## amorphous InGaZnO4 (cooled at 270 K/ps), O atom (bonded to 2 In and 2 Zn; to 1 In, 1 Ga and 1 Zn without the defect; 3.52 Å from the defect) at interstitial H (charge -1; as a hydroxyl; nearest metals In at 2.5 Å, In at 2.5 Å, In at 2.8 Å, Zn at 2.8 Å and In at 3.0 Å)
LAK on r2SCAN geometries results
remark: such values missed their lab check; a learned potential made the glass; metals trap two of the electrons, and in HSE06 such forms are almost never as stable as charge +1; the sign means little, as η is near 1
C_Q (e²qQ/h) of ¹⁷O: -1.55 MHz